Computed values

InGaZnO4 [P2/m, no. 10], pair made of Si substituting for Ga and the Zn vacancy, ordered-cation model, ground-state structure for each q by HSE06 (remark: not checked against measurements) → change in formation energy at a hydrostatic volume change of -1.5% (charge -1, Fermi level at the valence band top) -69 meV, change in formation energy at a hydrostatic volume change of +1.5% (charge -1, Fermi level at the valence band top) 42 meV, change in formation energy at -2% biaxial strain in the (001) plane (charge -1, Fermi level at the valence band top) -78 meV, change in formation energy at +2% biaxial strain in the (001) plane (charge -1, Fermi level at the valence band top) -20 meV, change in formation energy at -1% strain under uniaxial stress along [100] (charge -1, Fermi level at the valence band top) 16 meV, change in formation energy at +1% strain under uniaxial stress along [100] (charge -1, Fermi level at the valence band top) -21 meV